DFT results

Task: estimate the r2SCAN+SOC result for L12 Cu3Pt ([110] axis strained by +3%, remaining dimensions unchanged) (remark: doubtful).
Answer: average v_F 5.275 10⁵ m/s